Q: What does B3LYP-D4/C-PCM with no outer waters give for the aqueous species HfF₅(OH)²⁻ (geometry: octahedral, multiplicity: 1)?
A: The shortest bonded Hf–F distance is 2.034 Å, the largest hafnium–fluorine bond distance is 2.055 Å and the Hf–O distance to the hydroxido ligand is 2.071 Å.

Task: estimate the B3LYP-D4/C-PCM with no outer waters result for [HfF₃(H₂O)₅]+ (solvent: water) (CN 8 dodecahedron, mult. = 1) (remark: a structure keeps a stray imaginary mode).
Answer: shortest bonded Hf–F distance 1.987 Å, largest hafnium–fluorine bond distance 2.010 Å, shortest hafnium–water bond length 2.290 Å and longest Hf–OH2 bond length 2.357 Å